Calculated properties

## V₅B₆ (001) (space group No. 38)
r2SCAN meta-GGA results
surface formation energy: 3.93 J m-2

## P-6m2 WC(11-20) on P63mc ZnO(11-20)
r2SCAN+rVV10 with HSE06 band edges results
remark: this method failed a lab check: a barrier's change between two metals on one substrate
n-type SBH: 0.746 eV
p-type SBH: 1.78 eV

## ScPSe₄ in bilayer form
r2SCAN+rVV10 results
out-of-plane interlayer stiffness: 41.2 GPa/nm
tangential interface stiffness (Kt): 13.6 GPa/nm
interlayer gap measured between outermost atom centers: 1.76 Å

## Th₃SnO₄ (space group No. 123)
DFT (PBEsol) results
B0: 135 GPa

## cubic gallium phosphide (110) on top of monoclinic gadolinium tantalate (001)
r2SCAN+rVV10 results
work of separation W_sep: 0.768 J m-2
shortest interatomic distance across the interface: 1.92 Å
interface dipole barrier: 0.757 eV

## Fm-3m Au(110) on Fm-3m K2Te(110), fit 2
r2SCAN+rVV10 results
shortest interatomic distance across the interface: 2.78 Å
interface dipole barrier: 2.02 eV

## InS (211) (space group No. 225)
r2SCAN+rVV10 results
surface formation energy: 0.12 J m-2

## Ni₄Be₂Zn (space group No. 107), partner: GaN(10-10)
r2SCAN meta-GGA results
r²SCAN work of adhesion Wad with GaN(101̄0): 2.45 J m-2
wetting ratio on GaN(101̄0) (r2SCAN): 0.57

## F-43m GaP(110) on Fd-3m La2Zr2O7(110)
r2SCAN+rVV10 with HSE06 band edges results
VBM of GaP relative to La₂Zr₂O₇: 2.72 eV
CBM of GaP relative to La₂Zr₂O₇: -0.618 eV

## Pm-3m ScF3(110) on Fd-3m ZnGa2O4(110), fit 2
r2SCAN+rVV10 with HSE06 band edges results
VBM of ScF₃ relative to ZnGa₂O₄: -2.97 eV
CBM of ScF₃ relative to ZnGa₂O₄: 1.40 eV

## P213 FeSi(110) on F-43m GaSb(110)
r2SCAN+rVV10 with HSE06 band edges results
VBM of FeSi relative to GaSb: -0.328 eV
CBM of FeSi relative to GaSb: 0.514 eV

## Ca₃Ir deposited on a-HfO₂
r2SCAN meta-GGA results
remark: a learned potential made the glass
Φm,vac (separated metal slab): 2.83 eV

## antiperovskite Ca₃SnO (space group No. 221)
r2SCAN meta-GGA results
energy liberated by reaction with solid Al: 0.05 eV per Al atom
relative mass increase Δm/m0 for the first Al uptake step: 42.3 %

## orthorhombic zinc germanium nitride (010) on top of orthorhombic indium phosphate (011)
r2SCAN+rVV10 results
work of separation W_sep: 1.20 J m-2
shortest interatomic distance across the interface: 1.88 Å
interface dipole barrier: -0.453 eV

## Tl₃Cd₈In₂Te₅F₁₁ (space group No. 115), carriers: holes
HSE06 with spin-orbit coupling where it matters, averaged at 300 K, over all directions results
average hole effective mass (HSE06): 0.98 m0

## orthorhombic tin monosulfide (100) on top of cubic cadmium sulfide (110)
r2SCAN+rVV10 results
work of separation W_sep: 0.292 J m-2
shortest interatomic distance across the interface: 2.79 Å
interface dipole barrier: -0.385 eV